DFT results

hydroxylated β-Ga2O3(010) with 5.8 terminal and 5.8 bridging OH per nm², etch step *Ga + *OH + HCl(g) + H2O(g) → *Ga-Cl + H2O(g) + H2O(g) (HCl turning OH into H2O, with H2O as the proton's relay), 1.37 nm² cell / RPBE//r2SCAN+rVV10 (remark: not checked against measurements; a better way to the gas may need less) / energy cost of releasing both volatile products from the surface into the gas phase: 0.89 eV